Simulation summary

| compound | space group | system | functional | remark | Seebeck coefficient at 600 K (doping 1e+18 per cm³) [μV/K] | Seebeck coefficient at 600 K (doping 1e+19 per cm³) [μV/K] | Seebeck coefficient at 600 K (doping 1e+20 per cm³) [μV/K] | Seebeck coefficient at 600 K (doping 1e+21 per cm³) [μV/K] |
|---|---|---|---|---|---|---|---|---|
| AgScCr$_{2}$O$_{8}$·2H$_{2}$O | #2 | holes | HSE06 with spin–orbit coupling | The holes are so heavy that they may hop rather than move in bands, which the calculation assumes | 766 | 568 | 369 | 167 |
| intermetallic PrCuSn | #194 | holes | HSE06 hybrid DFT | - | -15 | -15 | -14 | -10 |
| Nb3TeI7 | P3m1 | holes | r2SCAN with spin–orbit coupling | The undoped crystal's own electrons and holes change the coefficient by 10 μV/K or more up to 10¹⁹ per cm³ at 600 K and up to 10²⁰ at 900 K, and the second set's often at heavier doping and lower temperature too. Those values, of which some even have their sign reversed, hang on the gap, and on giving electrons and holes the same relaxation time. r2SCAN usually makes a gap too narrow. HSE06 gives these bands a gap of 1.08 eV | -116 | 482 | 347 | 160 |
| calcium gold fluoride CaAu$_{2}$F$_{12}$ | #115 | holes | HSE06 with spin–orbit coupling | The holes are so heavy that they may hop rather than move in bands, which the calculation assumes | 784 | 586 | 388 | 194 |